Gd2NH2F (P-3m1); DFT (r2SCAN); formation energy per atom -1.76 eV/atom
Ta3Si (I-4); DFT (r2SCAN); formation energy per atom -0.46 eV/atom [observed: Ta3Si (P42/n): formation enthalpy = -36.9 kcal/mol (298 K)]